{"formula": "GeSi₅", "sg": "I-4m2", "xc": "Tersoff (force field)", "lowest optical phonon at the zone centre (negative if imaginary) [cm⁻¹]": 166.9}
{"formula": "Pt₄Zn₃Si₃", "sg": "P2/m", "xc": "PET-OMAD-S (machine-learned potential)", "bulk modulus [GPa]": 157}